compound  symmetry  system  theory  remark  result
Ga4Sb3As  P-43m  -  a learned potential, on slabs that it relaxed and DFT didn't  -  mean surface energy of the equilibrium shape, from slabs that a learned potential relaxed and DFT didn't 0.73 J/m²; share of the equilibrium shape on its main form of face, from slabs that a learned potential relaxed and DFT didn't 92 %; flatness of the equilibrium shape, from slabs that a learned potential relaxed and DFT didn't 1; elongation of the equilibrium shape, from slabs that a learned potential relaxed and DFT didn't 1; sphericity of the equilibrium shape, from slabs that a learned potential relaxed and DFT didn't 0.92
ScO$_{2}$  C2/m, #12  -  evGW0 from r2SCAN  -  least direct gap by evGW0 6.57 eV
Y$_{4}$BS$_{3}$  R$\bar{3}$m, #166  -  r2SCAN+rVV10  -  mean surface energy of the equilibrium shape 0.95 J/m²; share of the equilibrium shape on its main form of face 71 %; flatness of the equilibrium shape 1; elongation of the equilibrium shape 1.3; sphericity of the equilibrium shape 0.86; formation energy of a 5 nm particle -1.638 eV per atom
Cu$_{2}$Al$_{2}$TeS$_{3}$  C2, #5  -  a search for surface states (r2SCAN)  may differ on a face or cut of like energy  calculated reach of empty surface states into the gap 0.00 eV; calculated reach of filled surface states into the gap 0.00 eV; calculated part of the gap that surface states fill 0.00 eV
ScHfAlSi$_{2}$(121) slab  Imm2, #44  -  r²SCAN  -  surface energy 1.49 J/m²
La$_{8}$Sc$_{7}$CrO$_{24}$(201) slab  P$\bar{1}$, #2  -  r²SCAN  -  surface energy 1.25 J/m²
Zr8In4CN3  P-3m1  (10-10) surface  r²SCAN  -  work function 3.71 eV
Hf$_{4}$SiC$_{2}$  Cmcm, #63  -  r²SCAN  -  volume 15.4 Å³ per atom